Simulation summary

Task: estimate the AM05 result for NiPtAuZn (P4/mmm) (spin polarization neglected).
Answer: density of states within about 0.4 eV of the Fermi level 0.961 states/eV per atom

Task: estimate the PBEsol result for Li2KAsI6 (R-3).
Answer: shear modulus (Hill average) 6.29 GPa, Young's modulus (Hill average) 15.77 GPa, elastic constant C11 28.62 GPa, elastic constant C12 8.57 GPa and elastic constant C13 4.65 GPa

Q: What does r²SCAN give for CeCoNiAs2 (P4/nmm) (uniaxially strained by -2.4% along [110])?
A: The density of states within about 0.2 eV of the Fermi level is 0.656 states/eV per atom, the energy relative to the unstrained cell is 4.217 meV/atom and the uniaxial stress, positive in tension is -3.450 GPa.

Q: What does optB88-vdW give for A15 V3Co (+2% (110) biaxial strain)?
A: The density of states within about 0.2 eV of the Fermi level is 0.866 states/eV per atom.

Q: What does HSE06 give for Ga4SnSb2Se (I-42m)?
A: The computed smallest direct gap is 0.569 eV and the hole mass (harmonic mean over directions) is 0.092 m_e.

Q: What does HSE06 give for ZrS2 (R-3m)?
A: The computed smallest direct gap is 2.435 eV.

Q: What does HSE06+D3(BJ) give for Hf2Sn3S4Se6 (P3m1)?
A: The computed smallest direct gap is 1.766 eV and the hole mass (harmonic mean over directions) is 0.292 m_e.

Task: estimate the LDA result for CaIrAlO6 (P-31c) (on the lattice of BaIrAlO6) (remark: doubtful: the gap is so narrow that the bands may be crossed or inverted).
Answer: computed smallest direct gap 0.181 eV

Task: estimate the r²SCAN result for AuGe4 (P3121) (with the lattice vectors of IrGe4).
Answer: density of states within about 0.4 eV of the Fermi level 0.376 states/eV per atom

Task: estimate the PET-OMat-S (machine-learned potential) result for Ag3TiF7 (Cm).
Answer: lowest optical phonon at the zone centre (negative if imaginary) 21.89 cm⁻¹

Q: What does r²SCAN give for Sn2ZnSSe2 (Cmc21) (with the lattice vectors of Cd2ZnSSe2)?
A: The mean distance to the nearest neighbour is 2.487 Å and the mean distance from the Sn site to its 4 nearest neighbours is 2.858 Å.

Task: estimate the r²SCAN result for C3Si2 (Imma).
Answer: computed band gap 0.00 eV